Simulation summary

Within SevenNet-l3i5 (machine-learned potential), Ti6W5Co [Immm] (remark: without LO-TO splitting) is found to have a highest zone-center phonon of 251 cm-1.